With rev-vdW-DF2//r²SCAN+rVV10, we obtain for the reaction O-H* + RuCpEt(CO)2 → O-Ru(C5H5)(CO)2* + C2H6 (RuCpEt(CO)2 = dicarbonyl(cyclopentadienyl)(ethyl)ruthenium) at a full inhibitor layer of acetic acid (bound by AcOH + OH* → C2H3O2* + H2O; 3.4 per nm²), less one molecule per cell, on a-SiO₂ (4.1 OH/nm²) (lateral cell area: 1.45 nm²) (remark: not checked against measurements; one patch of a glass that a learned potential made; the slab has a lower form) a transition-state level, with the zero of energy at the separated reactants of 0.95 eV, an activation barrier relative to the adsorbed state of 1.56 eV, a TS energy on the inhibited surface relative to that on the uninhibited surface, each at its best site of 0.80 eV, an energy of the adsorbed products relative to the separated reactants of -0.64 eV and an overall energy change of reaction from isolated reactants to isolated products of -0.37 eV. Calculations on the reaction Ru(tmm)(CO)3 → Ru(tmm)(CO)2* + CO* (Ru(tmm)(CO)3 = tricarbonyl(trimethylenemethane)ruthenium) at a full inhibitor layer of phenol (bound by phenol → C6H5O* + ½ H2; 5.6 per nm²), less one molecule per cell, on clean TiN (100) facet (lateral cell area: 1.78 nm²) with rev-vdW-DF2//r²SCAN+rVV10 (remark: not checked against measurements; from a constrained structure, not a true saddle) yield a transition-state level, with the zero of energy at the separated reactants of 4.00 eV, an activation barrier relative to the adsorbed state of 4.72 eV and a TS energy on the inhibited surface relative to that on the uninhibited surface, each at its best site of 4.30 eV. With rev-vdW-DF2//r²SCAN+rVV10, we obtain for the reaction Ru(tmm)(CO)3 → Ru(tmm)(CO)2* + CO* (Ru(tmm)(CO)3 = tricarbonyl(trimethylenemethane)ruthenium) at a full inhibitor layer of (dimethylamino)trimethylsilane (bound by SiMe3(NMe2) → SiC3H9* + C2H6N*; 1.2 per nm²), less one molecule per cell, on W(110) surface covered by half a monolayer of oxygen on triply coordinated sites in a (2×1) pattern (lateral cell area: 1.70 nm²) (remark: not checked against measurements; from a constrained structure, not a true saddle; other bonds change too; the top may be a constrained point on the way into the layer) a transition-state level, with the zero of energy at the separated reactants of -0.14 eV and a TS energy on the inhibited surface relative to that on the uninhibited surface, each at its best site of 0.43 eV. With ωB97M-V//r²SCAN+rVV10, we obtain for the reaction HfCl4 → HfCl3* + Cl* at a full inhibitor layer of FC6H4NH2 (bound by FC6H4NH2 + OH* → C6H5NF* + H2O; 3.3 per nm²) on a-HfO₂ (6.7 OH/nm²) (lateral cell area: 1.19 nm²) (remark: not checked against measurements; one patch of a glass that a learned potential made; the top may be a constrained point on the way into the layer; the top of the way in, as none of the reaction's own was located) a transition-state level, with the zero of energy at the separated reactants of -0.02 eV and a TS energy on the inhibited surface relative to that on the uninhibited surface, each at its best site of 2.53 eV.